Task: estimate the GW (G0W0@r2SCAN) result for ordered RbLiZn0.5Cd0.5Se2 (C222) (at the lattice parameters of Rb2Li2MgZnSe4).
Answer: computed smallest direct gap 3.256 eV

Task: estimate the DFT-r2SCAN result for CsRb2MgBr5 (Immm).
Answer: volume 37.3 Å³/atom

Task: estimate the DFT-HSE06 result for Li2GaF5 (P4/mmm) (remark: doubtful).
Answer: hole mass (harmonic mean over directions) 2.842 m_e

Q: What does PBEsol+DMFT give for MnNi5Sn2N2 (I4/mmm)?
A: The largest lasting moment of a d shell in the paramagnet is 2.846 μB and the largest instantaneous moment of a d shell is 3.146 μB.

Q: What does DFT-PBEsol give for ordered Cd0.2Zn0.8Te (R3m)?
A: The energy of formation is -0.38 eV/atom.

Q: What does DFT-r2SCAN give for Sr2Lu2Cu2Se3S3 (Cm) (+1.5% uniaxial strain along [010])?
A: The lowest optical phonon at the zone centre (negative if imaginary) is 52.32 cm⁻¹, the mean electronic relative permittivity is 6.372 and the long-wavelength refractive index (mean over directions) is 2.524.

In the lab, HgTe (coloradoite, F-43m) at ambient pressure shows a density of 8.07 g/cm³ (natural mineral). In the lab, HgTe (zincblende, F-43m) at ambient pressure shows a = 6.46 Å (ambient conditions).
Q: What does DFT-PBEsol give for HgTe (F-43m) (under 2 GPa pressure)?
A: The lattice constant a is 6.419 Å, the density is 8.243 g/cm³, the mean distance to the nearest neighbour is 2.779 Å, the shortest distance from Hg to its first shell of neighbours is 2.779 Å, the longest distance from Hg to its first shell of neighbours is 2.779 Å and the change in volume is -4.155 %.

Task: estimate the DFT-PBEsol result for ordered BeHg0.5Zn1.5O3 (P3m1).
Answer: shear modulus (Hill average) 32.53 GPa, Young's modulus (Hill average) 90.78 GPa, elastic constant C11 174.9 GPa, elastic constant C12 110.7 GPa, elastic constant C13 107.4 GPa and elastic constant C33 356.2 GPa